Simulation summary

Q: What does optB88-vdW give for orthorhombic TiSiGe (space group Fdd2) (uniaxial [100] strain of +3%, laterally clamped)?
A: The density of states within about 0.2 eV of the Fermi level is 0.367 states/eV per atom.

Task: estimate the WC result for monoclinic Y₂SrTe₄ (space group P2/m).
Answer: formation energy -1.55 eV/atom

Q: What does PET-OMat-S (machine-learned potential) give for orthorhombic Pt₅Ge (space group Cmmm) (remark: without LO-TO splitting)?
A: The highest zone-center phonon frequency is 174 cm-1.

Task: estimate the PBEsol+DMFT result for Zr3Rh3Al2Ga (space group Amm2).
Answer: largest lasting moment of a d shell in the paramagnet 0.026 μB, largest instantaneous moment of a d shell 1.222 μB and mass enhancement of the quasiparticles 1.028